[r²SCAN] orthorhombic Zr3Ni4Ge4 (Immm), biaxial ε_∥ = +1.2%, (001) plane: density of states N(E) averaged over approximately E_F ± 0.4 eV = 0.405 states/eV per atom, strain energy = 4.111 meV/atom, average in-plane stress (tensile positive) = 3.838 GPa
[GGA-PBEsol] tetragonal Cr2NiAg (P4/mmm): density of states N(E) averaged over approximately E_F ± 0.4 eV = 1.138 states/eV per atom, maximum local spin moment = 2.168 μ_B, E_MAE (easy axis > 0) = 0.034 meV/atom, magnetocrystalline anisotropy energy density (positive for an easy axis) = 0.429 MJ/m³, local orbital moment on the most magnetic species = -0.011 μ_B, Hill shear modulus = 84.94 GPa
[revTPSS] Pt3AuSn8 (R-3), at 6 GPa: density of states N(E) averaged over approximately E_F ± 0.4 eV = 0.478 states/eV per atom
[HSE] monoclinic Cd3SnPb2As3Sb3 (Cm): density of states N(E) averaged over approximately E_F ± 0.4 eV = 0.076 states/eV per atom
[r2SCAN+rVV10] trigonal InGa5N5As (P3m1): density of states N(E) averaged over approximately E_F ± 0.4 eV = 0.094 states/eV per atom
[GGA-PBEsol] orthorhombic ZrTiTa2Nb4Ge4 (Pmm2), using the ZrTiTa2V4Ge4 cell parameters: density of states N(E) averaged over approximately E_F ± 0.4 eV = 0.445 states/eV per atom
[BEEF-vdW] tetragonal Hf4CuAg3Ge8 (I-42m): density of states N(E) averaged over approximately E_F ± 0.4 eV = 0.379 states/eV per atom
[r²SCAN] Ta4MoSSe9 (R3m), +1.2% biaxial strain in the (0001) plane: density of states N(E) averaged over approximately E_F ± 0.4 eV = 0.522 states/eV per atom
[rSCAN] CrRh2Pb (I4/mmm): density of states N(E) averaged over approximately E_F ± 0.4 eV = 0.511 states/eV per atom, maximum local spin moment = 3.019 μ_B
[r2SCAN+rVV10+SOC] monoclinic AlGa3Sn4Te4 (Pm): density of states N(E) averaged over approximately E_F ± 0.4 eV = 0.096 states/eV per atom
[HSE] tetragonal TaNbWMo (P4_222): density of states N(E) averaged over approximately E_F ± 0.4 eV = 0.636 states/eV per atom
[DFT-LDA] trigonal ZrPt3Se6Te2 (P3m1): density of states N(E) averaged over approximately E_F ± 0.4 eV = 0.319 states/eV per atom
[SOGGA] orthorhombic Mg2Ge2P3As (Amm2), 50% unlike-species pairs, P1 ordering: density of states N(E) averaged over approximately E_F ± 0.4 eV = 0.215 states/eV per atom
[DFT-LDA] monoclinic Zr2Ti3Ge4 (P2_1/c): density of states N(E) averaged over approximately E_F ± 0.4 eV = 0.634 states/eV per atom
[DFT-LDA] BaBiPS4 (C2/m): density of states N(E) averaged over approximately E_F ± 0.4 eV = 0.326 states/eV per atom
[HISS] orthorhombic Li3NpS4 (Pmmm): density of states N(E) averaged over approximately E_F ± 0.4 eV = 0.146 states/eV per atom, spin polarization near the Fermi level = 99.95 %, maximum local spin moment = 2.728 μ_B